First-principles data

## ZrSi (zirconium silicide) in Cmcm, no. 63, complex of one Si atom on an Zr site and one Zr vacancy
r²SCAN + transition-state theory with r²SCAN vibrations results
remark: this method missed its lab check on diffusion in compounds; a lower path may exist
log10 of the defect diffusion coefficient along the c axis in cm²/s at 300 °C: -26.4

## bare cubic TaN(100), distorted, C atom (in C3H9Si; bonded to 3 H and Si; C-Si 1.92 Å) of reacted SiMe3Cl (split into C3H9Si (on Ta) and Cl (on Ta)), coverage 0.65 per nm²
r²SCAN ΔSCF on r²SCAN+rVV10 geometries results
remark: not checked against measurements; the thin slab distorts; the surface is metastable, as it has a lower form; the slab is probably too thin, so it may be 0.4 eV off; other products may be lower
C 1s core-electron binding energy shift (ΔCEBE) from C attached to 3 H and one Si in an isolated Si(CH3)3Cl molecule after adding the work function of the surface without adsorbate: -2.48 eV
initial-state part of the C 1s shift (relative to C bonded to 3 H and Si in gaseous SiMe3Cl, after adding the adsorbate-free surface's work function): -0.17 eV
final-state (screening) part of the C 1s shift (relative to C bonded to 3 H and Si in gaseous SiMe3Cl, after adding the adsorbate-free surface's work function): -2.31 eV

## single Y atom on free-standing monolayer 1H-TaS2 with one S of the top layer substituted by O, relaxed adsorption geometry, approach from above
rev-vdW-DF2 results
remark: the same calculation in r2SCAN+rVV10 missed its lab check
Δz from the sheet mid-plane (positive upward): 2.66 Å

## monoclinic HfO2 in P2_1/c, no. 14, nitrogen-on-oxygen substitution paired with a tin-on-hafnium substitution, charge +4, at a 3-fold site of O, C1 symmetry, local vibrational mode: the 2nd highest of 2, an asymmetric O-N-O stretch
HSE06 at r²SCAN's lattice results
remark: its lab check passed, but had no case like this
vibrational frequency in the harmonic approximation: 1019 cm-1

## a-InGaZnO4, Zn atom (bonded to 5 O; 4.00 Å from the defect) at interstitial H (charge -1; as a hydroxyl; nearest metals Zn at 2.6 Å, Zn at 2.7 Å, In at 2.7 Å, Ga at 3.1 Å and Ga at 3.3 Å)
HSE06 on r²SCAN geometries results
remark: such values missed their lab check; a learned potential made the glass; metals trap two of the electrons, and in HSE06 such forms are almost never as stable as charge +1; includes a lasting rearrangement of the glass
⁶⁷Zn quadrupolar coupling constant C_Q: 22.0 MHz

## the first intermediate in the aqueous cleavage of the Ti-N bond of Ti(OH)3-NHTi(OH)3 (a cluster model of the oxidised surface of a nitride of Ti) by HF2⁻ with NH4⁺, 3 further explicit waters, etchant at 1 mol/L, its parts already together, a path on which the metal first binds the new group; at this point: with the bond whole and a new group other than water on the metal
ωB97M-V/SMD//B3LYP-D4 results
bond order (Wiberg) of the Ti–N linkage to the departing fragment: 0.39
intrinsic atomic orbital (IAO) charge on the Ti center: 1.50 e
IAO charge on the leaving N: -0.96 e
Ti–F Wiberg index for the newly created bond: 0.71

## hydroxylated monoclinic ZrO2(-111), with 4.5 bridging OH per nm², MoO2Cl2 adsorbed on a full inhibitor layer of butanethiol (bound by BuSH + OH* → C4H9S* + H2O; 3.0 per nm²), less one molecule per cell,, 1.33 nm² cell
optB88-vdW//r²SCAN+rVV10 results
remark: not checked against measurements
energy of molecular adsorption, with negative values meaning bound: -2.16 eV

## SiHN(CH3)2(a) → SiN(CH3)2(a) + H(a) on the Mo(321) facet
RPBE//rev-vdW-DF2 results
remark: not checked against measurements
ΔE_rxn (species adsorbed separately): -0.64 eV

## amorphous SiO2 surface bearing 4.1 OH groups per nm², full inhibitor layer of benzoic acid (bound by PhCOOH + OH* → C7H5O2* + H2O), 1.45 nm² surface unit cell, packing density 3.4 molecules/nm²
rev-vdW-DF2//r²SCAN+rVV10 results
remark: r2SCAN+rVV10 missed its lab check on layers' densities and losses; one patch of a glass that a learned potential made; the slab has a lower form
total reaction energy of the layer divided by its number of molecules: -0.01 eV
energy change on re-adsorption of the most loosely bound inhibitor molecule: 0.12 eV

## pristine Ru(0001), C atom (in C12H10Mo; bonded to H and 2 C, and to Ru of the surface) of reacted Mo(C6H6)2 (split into C12H10Mo (on Ru) and 2 × H (on Ru)), at a coverage of 0.99/nm²
r²SCAN ΔSCF on r²SCAN+rVV10 geometries results
remark: its lab check passed, but had no case like this; other products may be lower
C 1s core-electron binding energy (CEBE) from EF on a scale anchored to one measured line: 284.33 eV

## bare (100)-oriented silicon surface with asymmetric dimers in a primitive (2×2) pattern, I atom (bonded to Si) of intact adsorbed SiH2I2, at a coverage of 0.85/nm²
HSE06 ΔSCF on r²SCAN+rVV10 geometries results
remark: its lab check passed, but had no case like this; at best metastable, as a reacted form is lower
I 3d5/2 BE (vs. E_vac of the adsorbate-free surface, one-point calibration to experiment): 625.63 eV

## a single Mn adatom on monolayer 1T-HfS2
transition-state theory on HSE06//r²SCAN+rVV10 with r²SCAN+rVV10's prefactor results
remark: the same calculation in r2SCAN+rVV10 missed its lab check on barriers; the program warned about an electronic state; may depend on the cell and k-mesh
per-path rate constant for hopping in the lowest-barrier direction at 25 °C: 8200 s⁻¹
per-path rate constant for hopping in the lowest-barrier direction at 100 °C: 460000 s⁻¹
per-path rate constant for hopping in the lowest-barrier direction at 250 °C: 4.6e+07 s⁻¹
per-path rate constant for hopping in the lowest-barrier direction at 400 °C: 5.8e+08 s⁻¹

## gaseous bromine trifluoride (BrF3), F atom (bonded to Br; F-Br 1.83 Å; one of 2 alike), isolated molecule
r²SCAN ΔSCF on r²SCAN+rVV10 geometries results
vacuum-referenced F 1s core-level binding energy calibrated against one experimental peak: 691.93 eV
F 1s binding energy shift relative to F bonded to H in gas-phase HF: -2.38 eV
initial-state component of the F 1s binding energy shift with respect to F bound to H in gaseous HF: 0.33 eV
final-state contribution to the F 1s core-level shift relative to F bonded to H in gas-phase HF: -2.71 eV

## 3.12 cat.% Y + 3.12 cat.% Gd co-doped tetragonal Hf0.5Zr0.5O2 (P42/nmc) with compensating O vacancies on 1.56% of O sites, zero stress, one Hf15Zr15YGdO63 special quasirandom structure (SQS)
DFT-PBEsol results
remark: the same calculation in r2SCAN+rVV10 missed its lab check
energy relative to the polar orthorhombic Pca2_1 phase: 18.4 meV per formula unit

## adsorbed SiF on the (111) surface of platinum, slab cell with a surface area of 1.29 nm²
optB88-vdW//rev-vdW-DF2 results
adsorbate formation energy, averaged over all adsorbates at 0.8/nm², with respect to HF(g), SiH4(g) and H2(g): -3.47 eV
adsorbate formation energy, averaged over all adsorbates at 2.3/nm², with respect to HF(g), SiH4(g) and H2(g): -3.40 eV
adsorbate formation energy, averaged over all adsorbates at 4.7/nm², with respect to HF(g), SiH4(g) and H2(g): -3.29 eV

## 7 at.% F-doped silica glass (SiOF) modeled as Si36F8O68, reaction Si-F + H2O → Si-OH + HF of one molecule with one Si-F bond, at one 1.58 Å bond picked as typical, with the attacked Si bonded to F at 1.58, O at 1.60, O at 1.62 and O at 1.62 Å, and the leaving F to 1 Si, before the molecule comes
r²SCAN+rVV10 results
remark: the glass is a bond-switching model
Bader charge on the attacked Si atom: 3.28 e
AIM charge on the departing fluorine atom: -0.84 e